1. Si(OEt)4 adsorbed on hydroxylated hexagonal La2O3(0001), with 10.0 OH per nm², coverage 0.83 per nm², intact: r2SCAN+rVV10 (remark: one of several forms of this termination; the surface is metastable, as it has a lower form) shortest adsorbate–surface O–La distance 2.98 Å, shortest adsorbate–surface Si–O distance 1.72 Å, d_min(H···O) for O-H···O hydrogen bonds donated by the surface 1.85 Å, largest change in Si-O bond length on adsorption 0.164 Å, largest change in C-O bond length on adsorption -0.019 Å